Ti5ZnAl2 [C2/m], Cd substituting for Al, 1 in 8; r2SCAN+rVV10+SOC; substitution energy E_sub: 1.1 eV
V-Pt compound V11Pt [Immm], (001) slab, 6.2 Å thick film; r2SCAN+SOC; theoretical Eg: 0.0 eV